Simulation summary

1. intermetallic TaV$_{3}$W$_{4}$ (space group Pmmm): r2SCAN meta-GGA (remark: metallic, and in good metals electrons carry most of the heat) Pugh's ratio B/G 3.58, v$_{l}$ 4.88 km s⁻¹, shear wave velocity 2.20 km s⁻¹, average sound velocity 2.49 km s⁻¹, characteristic Debye temperature Θ 300 K, κ$_{ph}$,min 0.85 W/(m·K)